1. low-density amorphous structure of InGaZnO4 at 5.53 grams per cubic centimetre, O atom (bonded to 1 In and 2 Ga; 3.46 Å from the defect) at an O vacancy holding one H (charge -1; as H on metal; the missing O was bonded to 4 In; nearest metals In at 1.9 Å, In at 2.0 Å, In at 2.5 Å, In at 2.7 Å and Ga at 3.6 Å): DFT-r2SCAN (remark: such values missed their lab check; a learned potential made the glass; metals trap two of the electrons, and in HSE06 such forms are almost never as stable as charge +1; includes a lasting rearrangement of the glass) quadrupole coupling C_Q of ¹⁷O 5.84 MHz, field-gradient asymmetry η 0.21